Simulation summary

When the point defect As_{i} in α-Ge (charge -1) is calculated with DFT-HSE06 (remark: from a small supercell, whose images affect the defect strongly), the As–Ge distance (5th nearest Ge atom) is 3.10 angstrom, the bond-stretching force constant k between As and its 5th closest Ge atom is 1.2 eV/Å², the As–Ge distance (6th nearest Ge atom) is 3.15 angstrom, the bond-stretching force constant k between As and its 6th closest Ge atom is 1.6 eV/Å², the As–Ge distance (7th nearest Ge atom) is 3.23 angstrom and the bond-stretching force constant k between As and its 7th closest Ge atom is 0.5 eV/Å².